DFT results

Ca5Bi2O2 (P4/mmm), +1.2% biaxial strain in the (001) plane; BLYP; average volume per atom: 26 Å^3/atom
tetragonal Co1 Ge2 Ni3 (P4mm); r2SCAN; average volume per atom: 12 Å^3/atom
rhombohedral Al5 As1 In2 Sb6 (R3m), -4.5% biaxial strain in the (0001) plane; PET-MAD-S 1.6 (machine-learned potential); average volume per atom: 28 Å^3/atom
Rb3KZn2Pb2 (Pm); PET-OMAD-S (machine-learned potential); average volume per atom: 39 Å^3/atom
cubic Cs1 N4 Rb1 V2 (F$\bar{4}$3m), -2.4% biaxial strain in the (001) plane; PBEsol; average volume per atom: 17 Å^3/atom
monoclinic Ag2 Cd1 O4 Pb1 (P2/m); WC; average volume per atom: 14 Å^3/atom
rhombohedral Cd5 Te7 Zn2 (R3m); MACE-MPA-0 (machine-learned potential); average volume per atom: 35 Å^3/atom
monoclinic Co2 Hf3 Ta2 (C2/m); r2SCAN; average volume per atom: 17 Å^3/atom
tetragonal Hf1 N1 Nb1 (P4/nmm); PBEsol; average volume per atom: 14 Å^3/atom
Sc3CoIn2 (P4/mmm), at 15 GPa; MACE-MPA-0 (machine-learned potential); average volume per atom: 18 Å^3/atom
V2S3 (R-3c); PBEsol; average volume per atom: 15 Å^3/atom
Ru3NiAl4 (Cmmm), +1.6% uniaxial strain along [001]; MACE-MPA-0 (machine-learned potential); average volume per atom: 13 Å^3/atom
triclinic C6 Ge2 Si3 Sn1 (P1); r2SCAN+rVV10+SOC; average volume per atom: 12 Å^3/atom
cubic F3 H1 Li4 (Pm$\bar{3}$m); PBEsol; average volume per atom: 8 Å^3/atom
Ir10CuPd (P-6m2); MACE-MPA-0 (machine-learned potential); average volume per atom: 14 Å^3/atom
orthorhombic Co1 Cu1 Fe1 Ni1 (Pmm2), +1.5% biaxial strain in the (001) plane; PBEsol; average volume per atom: 11 Å^3/atom